Computed values

formula	space group	case	theory	remark	longest distance from Au to its first shell of neighbours [Å]
Au3Pd2Cu2Al2	P3m1	+1.5% uniaxial strain along [0001]	GGA-PBEsol	doubtful	3.145